[r2SCAN meta-GGA] ScTiGa4 in I-4m2, (001) surface: adsorption energy of whole N2 in r2SCAN = -0.60 eV
[r2SCAN, at 300 K with vibrations] cubic Ac4Al3CrO12 in Im-3m, cubic: volume at 300 K with vibrations by r2SCAN = 11.84 Å³ per atom
[r2SCANh] triclinic Lu4BiTa11O36 in P-1, triclinic: net moment = 0.00 μB per atom
[r2SCAN meta-GGA] Na2Pd3Pt3GeSi3 in Pm, interstitial He: change of the cell's net moment with one He atom added = 0.00 μB
[r2SCAN+rVV10] B-Nb2O5 in C2/c, monoclinic: net moment = 0.00 μB per atom
[r2SCAN meta-GGA] monoclinic Na2MgSiSe4 in C2, monoclinic: volume = 25.8 Å³ per atom
[the study of a magnetic slab (r2SCAN)] monoclinic Co3SeS5 in P21, monoclinic: rise of the most magnetic element's moment at the face = -0.04 μB
[r2SCAN+rVV10] MnIn31As31S in R3m: net moment = 0.00 μB per atom
[r2SCAN+D4] monoclinic Cd(NH3)F2 in Cm, monoclinic: energy of formation = -1.27 eV per atom
[HSEsol] triclinic Cs24Sn7As2Te22Se in P1, triclinic, spin polarisation off: volume = 45.4 Å³ per atom
[a fit to the RPA's screening (on r2SCAN's bands)] rhombohedral YBiO3 in R-3, rhombohedral: inverse range of the screening = 1.30 Å⁻¹
[HSE06 hybrid DFT] monoclinic Y2GeO5 in C2/c, monoclinic, carriers: electrons: electron mass in HSE06, in the lightest direction = 0.44 mₑ, electron mass in HSE06, in the heaviest direction = 0.51 mₑ, assured density-of-states mass of the electrons in HSE06 = 0.47 mₑ, complexity factor of the electrons in HSE06 = 1, assured complexity factor of the electrons in HSE06 = 1, least vertical distance from the electrons' band to the next, near its edge, in HSE06 = 1.16 eV
[r2SCAN meta-GGA] tetragonal NiIn3 in P4/nmm, tetragonal: energy of formation = -0.13 eV per atom
[RPBE] (01-12)-oriented 3R-AgNiO2 surface in R-3m, rhombohedral (remark: relaxed again to a volume 9% larger than its try's): adsorption energy of COOH by RPBE = -0.97 eV
[r2SCAN meta-GGA] (011)-oriented orthorhombic Rb6Cu3MnTa2Se4S8 surface in Fddd, orthorhombic: surface energy = 0.17 J/m²
[r2SCAN+U] Ni12FeO13 in I4/m: density = 6.70 g/cm³, energy above competing phases = 15 meV/atom
[r2SCAN meta-GGA] orthorhombic Ca2AuN in Cmcm, orthorhombic: net moment = 0.00 μB per atom
[r2SCAN meta-GGA] Cs2TcO3F3 in P63mc: volume = 19.8 Å³ per atom
[r2SCAN meta-GGA] monoclinic RhSnCl5 in P21, monoclinic: net moment = 0.00 μB per atom
[r2SCAN meta-GGA] SrLa7Cr4Ru4O24 in P1, neutral O vacancy: change of the net moment by a vacancy = 0.00 μB
[an optimally tuned hybrid (PBE-based, with a spin-orbit correction)] tetragonal SrGeN2 in I-42d, tetragonal: computed excess of the least direct gap over the band gap, by the optimally tuned hybrid = 0.00 eV
[r2SCAN+U] triclinic Mg4CoV3P16O48 in P-1, triclinic (remark: or more): electron mass in the lightest direction = 50.00 mₑ, electron mass in the heaviest direction = 50 mₑ, hole mass in the heaviest direction = 50 mₑ, distance from the holes' edge to the other spin's = 3 eV
[HSE06 hybrid DFT] trigonal SnMo2O8 in P-3m1, trigonal: computed least direct gap = 5.31 eV, density = 3.86 g/cm³, energy above competing phases = -4 meV/atom
[r2SCAN+rVV10] NiGaF7 in P21/c: density = 4.43 g/cm³, energy above competing phases = 24 meV/atom, cohesive energy = 3.75 eV/atom
[r2SCAN meta-GGA] orthorhombic Ti19N20 in Cmmm, orthorhombic: energy of formation = -1.86 eV per atom
[r2SCAN meta-GGA] cubic ScTaC in F-43m, cubic: bulk modulus = 141 GPa
[r2SCAN meta-GGA] orthorhombic ordered Cd0.5Zn0.5S in Pna21, orthorhombic: shear modulus = 24 GPa, Young's modulus = 66 GPa
[r2SCAN+rVV10] orthorhombic Cs2CuVTe4 in Fddd, orthorhombic: energy of formation = -0.77 eV per atom
[r2SCAN+rVV10] orthorhombic LiAsO3 in Pnna, orthorhombic: shear modulus = 104 GPa, Young's modulus = 254 GPa
[r2SCAN meta-GGA] monoclinic SnO(SO4) in C2/c, monoclinic, (100) surface: surface energy = 0.50 J/m²
[r2SCAN+rVV10] (110)-oriented monoclinic Y3NTe3 surface in P21/c, monoclinic: surface energy = 0.77 J/m²
[r2SCAN+D4] orthorhombic Ta2Nb3O11Cl2 in Amm2, orthorhombic: exfoliation energy = 8.6 meV/Å²